First-principles data

amorphous In-Zn-O with In:Zn = 5:1, In atom (bonded to 5 O; 3.42 Å from the defect) at an O vacancy (charge +2; the missing O was bonded to 3 In and 1 Zn; nearest metals Zn at 2.1 Å, In at 2.4 Å, In at 2.5 Å, In at 2.6 Å and In at 3.1 Å) / HSE06 on r2SCAN geometries (remark: such values missed their lab check, which had only other elements; a learned potential made the glass) / ¹¹⁵In C_Q 296 MHz